First-principles data

Formula; Symmetry; Case; Functional; Remark; Result
K₂VCl₃F; Immm, No. 71; magnetic moments reversed on every other (001) plane; r²SCAN; -; "largest local magnetic moment (spin contribution) 2.655 Bohr magnetons; energy difference E − EFM (reference initialized as FM) 0.20 meV per V atom"
AgMnTe₂; R3m, No. 160; -; HSE; not the ground state; largest local magnetic moment (spin contribution) 4.238 Bohr magnetons
RuAgF₆; R-3, No. 148; -; PBEsol+SOC; -; "largest local magnetic moment (spin contribution) 2.013 Bohr magnetons; largest single-atom μ_orb (magnitude) 0.036 Bohr magnetons"
Cu₂GaMnSe₄; Aem2, No. 39; -; HSE; not the ground state; largest local magnetic moment (spin contribution) 4.339 Bohr magnetons
PdFeCl₄; I-4, No. 82; ↑↓↑↓ spin order; rMS-RPBEl; -; largest local magnetic moment (spin contribution) 3.480 Bohr magnetons
Ca₃HfTiMnO₉; P3m1, No. 156; -; GGA-PBEsol; -; largest local magnetic moment (spin contribution) 2.613 Bohr magnetons
Ce₂MoO₆; I-42m, No. 121; -; HSE; -; largest local magnetic moment (spin contribution) 0.949 Bohr magnetons
BaV₃O₈; C2/m, No. 12; at the lattice parameters of CaV₃O₈; HSE; -; largest local magnetic moment (spin contribution) 0.933 Bohr magnetons
EuCuTeF; P4/nmm; -; GGA-PBEsol; -; largest local magnetic moment (spin contribution) 6.761 Bohr magnetons
CdMn₂GeO₆; R3, No. 146; at the lattice parameters of MgMn₂GeO₆; GGA-PBEsol; -; largest local magnetic moment (spin contribution) 4.038 Bohr magnetons
VZrS2Se2; P-3m1; at 3 GPa; HSE; -; largest local magnetic moment (spin contribution) 1.353 Bohr magnetons
ZnMn₂TiO₆; R3, No. 146; +1.5% biaxial strain in (0001), no Poisson relaxation; r²SCAN+rVV10; -; "largest local magnetic moment (spin contribution) 4.181 Bohr magnetons; strain energy 6.703 meV atom⁻¹; mean in-plane stress (negative in compression) 6.905 GPa"